We ran TASK on KPN2 (Fd-3m) (remark: doubtful) and found that its hole effective mass (harmonic mean over directions) is 0.622 mₑ. When Sr2Si3Ge (Pmm2) is calculated with AM05, the average volume per atom is 23.2 A^3/atom.